First-principles data

[HSE06+D3] InAl4Bi2Sb3 (space group No. 119): volume = 30.1 Å³/atom